Computed values

r²SCAN gives YNi4In6 [P-6m2, No. 187] a bulk modulus B0 of 103 GPa.